LiAgF₂ [R3̄m] by G0W0 with the Bethe-Salpeter equation (from r2SCAN) (remark: estimated for the indirect exciton, with the direct one at 4.04 eV) => calculated E_g^opt (G0W0+BSE) 2.41 eV